| crystal | system | theory | distance from Li to its nearest bonded neighbor at the lowest-energy domain-wall site [Å] | Q_B(Li), lowest-energy site at the wall [e] | shortest lithium bond in the energetically preferred domain [Å] | Bader charge of Li in its preferred domain [e] |
|---|---|---|---|---|---|---|
| substitutional Li on the Zn site at the 180° domain wall lying in the (11-20) plane of wurtzite ZnO | armchair IDB, q = -1, 116 Å² of boundary per defect | r2SCAN+rVV10 | 1.91 | 0.89 | 1.96 | 0.89 |